DFT results

Compound & Method & Density [g/cm³] & Energy above competing phases [meV/atom] & Cohesive energy [eV/atom] & States at Fermi level [per eV per atom] \\
\hline
Nb$_{7}$Fe$_{6}$ μ phase & r2SCAN & 8.37 & 10 & 5.63 & 0.72 \\